Simulation summary

- RhSi in P213, Si on Rh's site: r2SCAN relaxation volume (216-site supercell) 4.4 Å³, distance from the defect atom to the nearest Si atom 2.58 Å, Bader charge of the Si defect atom 0.43 e
- 4H-SiC in P63mc, C on Si's site next to F on C's site, in its lowest form at each charge: DD-r2SCAN (remark: not checked against measurements) relaxation volume (charge +1, Fermi level at the valence band top) -2.5 Å³, relaxation volume (charge +1, Fermi level at the conduction band bottom) -2.1 Å³, slope of the formation energy with tensile biaxial strain in the (001) plane (charge +1, Fermi level at the valence band top) -30 meV/%, slope of the formation energy with tensile strain under uniaxial stress along [100] (charge +1, Fermi level at the valence band top, minimum over orientations) -39 meV/%, slope of the formation energy with tensile strain under uniaxial stress along [100] (charge +1, Fermi level at the valence band top, maximum over orientations) 40 meV/%
- monoclinic HfO2 in P21/c, interstitial Cu, in its lowest form at each charge: r2SCAN (remark: not checked against measurements) relaxation volume (charge -1, Fermi level at the valence band top) 12.5 Å³, relaxation volume (charge -1, Fermi level at the conduction band bottom) 11.6 Å³, slope of the formation energy with tensile biaxial strain in the (001) plane (charge -1, Fermi level at the valence band top) -193 meV/%, slope of the formation energy with tensile strain under uniaxial stress along [100] (charge -1, Fermi level at the valence band top) -145 meV/%
- Si (silicon), helium interstitial, at the lowest point of the migration energy curve: PBEsol (remark: the same calculation in r2SCAN missed its lab check) relaxation volume (charge 0) 4.0 Å³